According to PBEsol ΔSCF on r²SCAN+rVV10 geometries, a surface W atom (bonded to 10 W, and to Hf of the adsorbate; 0.1 Å below the adsorbate-free surface's top heavy atom) beside intact adsorbed HfF4 on bare W(110) slab (surface concentration Γ = 0.88 nm⁻²) (remark: its lab check passed, but had no case like this) has a W 4f7/2 binding energy (referenced to the Fermi level, calibrated to one measured line) of 30.80 eV and an E_B(W 4f7/2) − E_B(substrate W 4f7/2) of -0.59 eV.